Calculated properties

At the DD-PBE0 on HSE06 geometries level, molybdenum at an interstitial site (Mo(i)) in 4H-silicon carbide in P6_3mc, #186 (4H polytype, charge +3, spin 3/2, about C3v symmetry, nucleus: Si with 4 C at 1.84 to 1.99 Å and 1 Mo at 2.55 Å, 2.55 Å from the atom with the most spin, mean of 3 alike) (remark: the ground state is unsure; the isotropic part lacks core polarization) shows a ²⁹Si isotropic hf coupling (Axx + Ayy + Azz)/3 of 3.99 MHz and a ²⁹Si anisotropic hyperfine parameter b (with A∥ = a + 2b) of 0.09 MHz.
According to PBEsol on HSE06 geometries, a substitutional tungsten impurity (W(Si)) in diamond cubic silicon (charge -1, spin 1/2, about D2d symmetry, nucleus: Si with 4 Si at 2.35 to 2.36 Å, 3.88 Å from the atom with the most spin, mean of 8 alike) (remark: the isotropic part lacks core polarization) has a ²⁹Si isotropic hf coupling (Axx + Ayy + Azz)/3 of -7.39 MHz and a ²⁹Si anisotropic hyperfine parameter b (with A∥ = a + 2b) of -0.85 MHz.